First-principles data

## TaTi₂VSi₄ (Pmmm), fixed ZrTi₂VSi₄ cell
PBE results
remark: doubtful: the average over energy may be far from the value at the Fermi level itself, and can even change the other way
density of states within about 0.2 eV of the Fermi energy: 0.615 states/eV per atom

## LiCdPtSn (F-43m)
WC results
density of states within about 0.2 eV of the Fermi energy: 0.244 states/eV per atom
mean Fermi velocity ⟨vF⟩: 10.49 10⁵ m/s

## cubic LaTiO₃ (Pm-3m)
WC results
density of states within about 0.2 eV of the Fermi energy: 0.394 states/eV per atom

## TiPtS₂Se₂ (C2/m), fixed SnPtS₂Se₂ cell
PBE+D3(BJ) results
density of states within about 0.2 eV of the Fermi energy: 0.320 states/eV per atom